Calculated properties

We ran rVV10 on PbO-type FeTe (remark: doubtful: the cells may be in different spin or electronic states, so their differences needn't come from the stated change) and found that its elastic constant C44 is 17.37 GPa.